Calculated properties

With r²SCAN on HSE06 geometries, we obtain for a vanadium atom occupying a Si lattice site in low quartz (silica) (charge 0, spin 1/2, about C2 symmetry, nucleus: V with 4 O at 1.76 to 1.77 Å, part of the defect and with the most spin) (remark: not checked against measurements) an eQV_zz/h (⁵¹V) of 6.19 MHz. Calculations on the reaction Ru(tmm)(CO)3 → Ru(tmm)(CO)2* + CO (Ru(tmm)(CO)3 = tricarbonyl(trimethylenemethane)ruthenium) at a full inhibitor layer of bis(dimethylamino)dimethylsilane (bound by SiMe2(NMe2)2 + H* → SiC4H12N* + C2H7N; 1.4 per nm²) on Cu2O(100) with 5.6 bridging OH per nm² (a model of copper's native oxide) (1.43 nm² cell, gas at 10 Pa) with transition-state theory on HSE06-D3(BJ)//r²SCAN+rVV10 (remark: not checked against measurements; with estimated vibrations) yield a log10 of the net rate per site in s⁻¹ at 150 °C, ignoring competing reactions of -18.0, a log10 of the net rate per site in s⁻¹ at 250 °C, ignoring competing reactions of -14.8 and a log10 of the net rate per site in s⁻¹ at 350 °C, ignoring competing reactions of -12.6. Calculations on wurtzite GaN doped with 16.7% Gd on the cation sites ((0001) film, -1% biaxial strain, one Ga₄₀Gd₈N₄₈ SQS, lowest-barrier unconstrained switching path found, 48 f.u.) with r²SCAN+rVV10 (remark: not checked against measurements) yield a polarization switching barrier of 97.4 meV per formula unit. With PBE0-D3(BJ)//ωB97X-D3(BJ), we obtain for the reactant complex of the gas-phase abstraction MoH2Cp2 + CH3 → MoHCp2 + CH4 (multiplicity: doublet) (remark: not checked against measurements) an enthalpy change from the free reactants at 298 K of -6.0 kJ/mol. Calculations on the gas-phase electron-impact dissociative ionization e + HfBr₄ → HfBr₃⁺ + Br + 2e with PBE0-D3(BJ)//ωB97X-D3(BJ) (remark: not checked against measurements) yield a reaction threshold energy from thermochemistry at 0 K of 12.05 eV. Calculations on an isolated neutral Rb–Re atom pair (most stable electronic state found within the spin-unrestricted approach) with scalar-relativistic r²SCAN yield a spin-squared expectation value ⟨S²⟩ at 2.4 Å of 6.08, a spin-squared expectation value ⟨S²⟩ at 2.6 Å of 6.09, a spin-squared expectation value ⟨S²⟩ at 2.8 Å of 6.12 and a spin-squared expectation value ⟨S²⟩ at 3 Å of 6.16. Calculations on [RuF(OH)(H₂O)₄]⁺(aq) (oct., spin mult. 2) with B3LYP-D4/C-PCM with no outer waters yield a highest harmonic vibrational frequency of 3809 cm^-1. With r²SCAN, we obtain for the W_Hf–V_Hf center in monoclinic hafnium oxide (ground-state configuration in each charge state) (remark: not checked against measurements) an ε(2-/3-) − Ev of 3.29 eV, a pressure coefficient of the (-2/-3) charge transition level with respect to the valence band edge of 15 meV/GPa and a pressure coefficient of EC − ε(-2/-3) of -10 meV/GPa.